{"compound": "sphene (CaTiSiO5)", "space_group": "C2/c, #15", "method": "r2SCAN+rVV10", "net moment [μB per atom]": 0.00}
{"compound": "ZnIn2SeS3", "space_group": "P2/m, #10", "method": "r2SCAN meta-GGA", "net moment [μB per atom]": 0.00}
{"compound": "Sc2NiAs", "space_group": "P21/m, #11", "method": "r2SCAN+rVV10", "remark": "the magnetic order is undecided", "net moment [μB per atom]": 0.00}
{"compound": "LiPaPd6", "space_group": "Fm-3m, #225", "method": "r2SCAN meta-GGA", "net moment [μB per atom]": 0.00}
{"compound": "CsMg4P3", "space_group": "P4/mmm, #123", "method": "HSEsol", "net moment [μB per atom]": 0.00}
{"compound": "TmFeH4", "space_group": "Cmcm, #63", "method": "r2SCAN meta-GGA", "remark": "4f moments left out", "net moment [μB per atom]": 0.17}
{"compound": "MoPd7", "space_group": "I4/mmm, #139", "method": "r2SCAN meta-GGA", "remark": "the magnetic order is undecided", "net moment [μB per atom]": 0.00}
{"compound": "GaGe3C3N", "space_group": "Pm", "method": "r2SCAN meta-GGA", "net moment [μB per atom]": 0.00}
{"compound": "Nb2Cr3Al", "space_group": "R-3m, #166", "method": "r2SCAN meta-GGA", "net moment [μB per atom]": 0.00}
{"compound": "MgNi12Al3", "space_group": "P4/mmm, #123", "method": "r2SCAN meta-GGA", "net moment [μB per atom]": 0.25}
{"compound": "SrGa2Se4", "space_group": "Cccm, #66", "method": "r2SCAN+rVV10", "net moment [μB per atom]": 0.00}
{"compound": "LaTe2", "space_group": "Pma2, #28", "method": "r2SCAN meta-GGA", "net moment [μB per atom]": 0.00}
{"compound": "CsBiZnTe3", "space_group": "Cmcm, #63", "method": "r2SCAN+rVV10", "net moment [μB per atom]": 0.00}
{"compound": "Sc2Se2S", "space_group": "Fddd, #70", "method": "r2SCAN meta-GGA", "net moment [μB per atom]": 0.00}
{"compound": "La2InN", "space_group": "Cmcm, #63", "method": "HSE06 hybrid DFT", "net moment [μB per atom]": 0.00}
{"compound": "CoPd2F9", "space_group": "P321, #150", "method": "r2SCAN meta-GGA", "net moment [μB per atom]": 0.17}
{"compound": "Pd4GaSn", "space_group": "Pmn21, #31", "method": "r2SCAN meta-GGA", "net moment [μB per atom]": 0.00}
{"compound": "HfGeS3", "space_group": "Pnma, #62", "method": "r2SCAN+rVV10", "net moment [μB per atom]": 0.00}
{"compound": "PrPd2O4", "space_group": "I41/a, #88", "method": "r2SCAN meta-GGA", "remark": "4f moments left out; the magnetic order is undecided", "net moment [μB per atom]": 0.04}
{"compound": "CaIn2P2", "space_group": "P63/mmc, #194", "method": "HSE06 hybrid DFT", "net moment [μB per atom]": 0.00}
{"compound": "ordered Cd0.5Zn0.5Te0.75Se0.25", "space_group": "C2, #5", "method": "HSEsol", "net moment [μB per atom]": 0.00}
{"compound": "Bi4MgO9", "space_group": "P2/c", "method": "r2SCAN meta-GGA", "net moment [μB per atom]": 0.00}
{"compound": "Sb2SiO5", "space_group": "Cmc21, #36", "method": "HSE06 hybrid DFT", "net moment [μB per atom]": 0.00}
{"compound": "Zr4Zn2O", "space_group": "P4/mmm, #123", "method": "r2SCAN meta-GGA", "net moment [μB per atom]": 0.00}
{"compound": "LaBiV2O8", "space_group": "I-4m2, #119", "method": "HSE06 hybrid DFT", "net moment [μB per atom]": 0.00}
{"compound": "Si3P4", "space_group": "I-42m, #121", "method": "r2SCAN meta-GGA", "net moment [μB per atom]": 0.00}
{"compound": "Sr3Ag", "space_group": "Cmcm, #63", "method": "r2SCAN meta-GGA", "remark": "the magnetic order is undecided", "net moment [μB per atom]": 0.04}
{"compound": "La3HgO", "space_group": "Imma, #74", "method": "r2SCAN+rVV10", "net moment [μB per atom]": 0.00}
{"compound": "Zr3Al3C5", "space_group": "P63/mmc", "method": "r2SCAN meta-GGA", "net moment [μB per atom]": 0.00}
{"compound": "sulvanite Cu3NbSe4", "space_group": "P-43m, #215", "method": "HSEsol", "net moment [μB per atom]": 0.00}
{"compound": "CrWO4", "space_group": "Cmmm, #65", "method": "r2SCAN meta-GGA", "net moment [μB per atom]": 0.00}
{"compound": "Ca3Ti2O7", "space_group": "I4/mmm, #139", "method": "r2SCAN meta-GGA", "net moment [μB per atom]": 0.00}